Calculated properties

With r2SCAN, we obtain for SrCu2SiS4 (I-42m) an electron mass (in the ab plane) of 0.48 m_e and an electron mass (along c) of 0.49 m_e.